Hf1 La2 Pt4 Ti2 Zr1 (space group C222, No. 21); DFT (PBEsol); lowest optical-branch frequency at the BZ center (negative for an imaginary mode): 61.23 cm-1
Cr1 O8 Rb1 Te2 (space group P-3, No. 147); PET-OMat-S (machine-learned potential); lowest optical-branch frequency at the BZ center (negative for an imaginary mode): 41.01 cm-1
platinum nickel palladium silicide (Pt5NiPdSi2) (space group I-4m2, No. 119); PET-OMat-S (machine-learned potential); lowest optical-branch frequency at the BZ center (negative for an imaginary mode): 55.66 cm-1
yttrium gold telluride (YAuTe2) (space group P-3m1, No. 164); AM05+U; lowest optical-branch frequency at the BZ center (negative for an imaginary mode): 37.52 cm-1
C2 Mg1 Si1 Ti4 (space group P-6m2, No. 187); DFT (PBEsol); lowest optical-branch frequency at the BZ center (negative for an imaginary mode): 86.88 cm-1
hafnium gallium carbide (Hf6Ga2C) (space group P4/mmm, No. 123); PET-OMat-S (machine-learned potential); lowest optical-branch frequency at the BZ center (negative for an imaginary mode): 79.66 cm-1
cesium rubidium potassium arsenide (Cs4RbKAs2) (space group P-62m, No. 189); PET-OMat-S (machine-learned potential); lowest optical-branch frequency at the BZ center (negative for an imaginary mode): -29.74 cm-1
B1 P1 Ru2 Sc1 (space group Cmcm, No. 63); DFT (PBEsol); lowest optical-branch frequency at the BZ center (negative for an imaginary mode): 84.90 cm-1
magnesium zinc gallium oxide (MgZnGa4O8) (space group Amm2, No. 38); MACE-MPA-0+D3(BJ) (machine-learned potential); lowest optical-branch frequency at the BZ center (negative for an imaginary mode): 26.70 cm-1
AuInO2 (space group R-3m); DFT-LDA; lowest optical-branch frequency at the BZ center (negative for an imaginary mode): 92.78 cm-1
hafnium zirconium ruthenium nitride (Hf3Zr2RuN6) (space group P3m1, No. 156); DFT (PBEsol); lowest optical-branch frequency at the BZ center (negative for an imaginary mode): -179.0 cm-1
aluminum tantalum carbide (Al2TaC2) (space group C2/c, No. 15); HSE06 hybrid DFT; lowest optical-branch frequency at the BZ center (negative for an imaginary mode): 98.81 cm-1
IrCu (space group I41/amd); HISS; lowest optical-branch frequency at the BZ center (negative for an imaginary mode): 126.8 cm-1
silver bismuth telluride (space group R3m, No. 160); PET-MAD-S 1.6 (machine-learned potential); lowest optical-branch frequency at the BZ center (negative for an imaginary mode): 11.29 cm-1
Cu1 Ga2 Mn1 Rh2 Ti2 (space group P-4m2, No. 115); PET-OMat-S (machine-learned potential); lowest optical-branch frequency at the BZ center (negative for an imaginary mode): 104.7 cm-1
yttrium zinc tin oxide (Y2ZnSnO6) (space group C2/m, No. 12); SevenNet-l3i5+D3(BJ) (machine-learned potential); lowest optical-branch frequency at the BZ center (negative for an imaginary mode): -100.6 cm-1
Ba1 Cs2 Ge2 Te4 (space group C2/m, No. 12); MACE-MPA-0+D3(BJ) (machine-learned potential); lowest optical-branch frequency at the BZ center (negative for an imaginary mode): 25.55 cm-1
W-Mo compound W3Mo5 (space group Imm2, No. 44); PET-OMAD-S (machine-learned potential); lowest optical-branch frequency at the BZ center (negative for an imaginary mode): 98.76 cm-1
Mn-Au compound Mn5Au (space group P-62m, No. 189); DFT (PBEsol); lowest optical-branch frequency at the BZ center (negative for an imaginary mode): 137.2 cm-1
Ag3 Se1 Ta1 Te3 (space group R3m, No. 160); PET-OMat-S (machine-learned potential); lowest optical-branch frequency at the BZ center (negative for an imaginary mode): 26.39 cm-1
sodium silver sulfide (NaAgS) (space group Cmme, No. 67); DFT (PBEsol); lowest optical-branch frequency at the BZ center (negative for an imaginary mode): 34.08 cm-1
Ti2Cu2WRu3 (space group P4mm); DFT (PBEsol); lowest optical-branch frequency at the BZ center (negative for an imaginary mode): 87.02 cm-1
C5H12N2S (space group P21/c), at 1 GPa; HSE06+D3(BJ); lowest optical-branch frequency at the BZ center (negative for an imaginary mode): 45.52 cm-1
vanadium ruthenium iridium silicide (VRuIrSi3) (space group Pmm2, No. 25); MACE-MPA-0 (machine-learned potential); lowest optical-branch frequency at the BZ center (negative for an imaginary mode): 92.52 cm-1
S1 Se1 Sn2, isolated sheet; DFT-LDA; lowest optical-branch frequency at the BZ center (negative for an imaginary mode): 50.48 cm-1
O5 Se1 Sn2 (space group P-421c, No. 114); SevenNet-0 (machine-learned potential); lowest optical-branch frequency at the BZ center (negative for an imaginary mode): 21.27 cm-1
uranium rhenium boride (UReB3) (space group P63/mmc, No. 194); DFT (PBEsol); lowest optical-branch frequency at the BZ center (negative for an imaginary mode): 122.8 cm-1
cesium iodate (space group R3m, No. 160), (0001)-plane biaxial strain: -2.4%, cell clamped out of plane; DFT (PBEsol); lowest optical-branch frequency at the BZ center (negative for an imaginary mode): 87.67 cm-1
Mg1 Pb1 S2 Se2 Zn2 (space group Cm, No. 8); r2SCAN meta-GGA; lowest optical-branch frequency at the BZ center (negative for an imaginary mode): 29.59 cm-1; one-third of the trace of the high-frequency dielectric tensor: 7.020; direction-averaged n(0): 2.650
Cr-Sn compound Cr3Sn (space group Pm-3n, No. 223); DFT-LDA; lowest optical-branch frequency at the BZ center (negative for an imaginary mode): 94.76 cm-1
Nb2Ti2BiSb (space group I4mm); r2SCAN meta-GGA; lowest optical-branch frequency at the BZ center (negative for an imaginary mode): 84.32 cm-1
strontium zinc bismuth hydride (SrZnBiH) (space group P3m1, No. 156); optPBE-vdW; lowest optical-branch frequency at the BZ center (negative for an imaginary mode): 89.60 cm-1